r2SCAN0+SOC run on LiNa2PO4 [I-42m] finished: theoretical bandgap energy = 6.87 eV
rVV10 run on Zr4Te4SSe3 [Cm] finished: volumetric mass density = 5.510 g cm⁻³, mean nearest-neighbour distance = 2.745 Å, lattice constant a = 13.46 Å, length of lattice vector b = 7.781 Å, unit-cell edge length c = 6.587 Å, average of the 6 shortest interatomic distances from the Zr site = 2.815 Å
DFT-HSE06 run on omega-phase Ti, +1.5% axial strain in the [0001] direction finished: density of states within about 0.2 eV of the Fermi energy = 0.472 states/eV per atom, avg. Fermi velocity v_F = 2.285 10⁵ m/s, energy difference ΔE with respect to the unstrained lattice = 3.737 meV per atom, uniaxial stress (tension positive) = 4.207 GPa
vdW-DF2 run on Al2Ag3Ca [Cmmm] finished: formation enthalpy = -0.28 eV/atom
AM05 run on PtLaSi2 [R-3m] finished: density of states within about 0.2 eV of the Fermi energy = 0.377 states/eV per atom, avg. Fermi velocity v_F = 5.715 10⁵ m/s
r2SCAN+rVV10 run on Ca3Sr3As4P2 [P-62m] finished: volume per atom = 27.5 A^3/atom
DFT-r2SCAN run on PbB2ZrS3O3 [P1] finished: theoretical minimum vertical band gap = 2.772 eV
DFT-r2SCAN run on SrMg2Y [Fm-3m] finished: conduction-electron mean free path at 300 K = 5.408 nm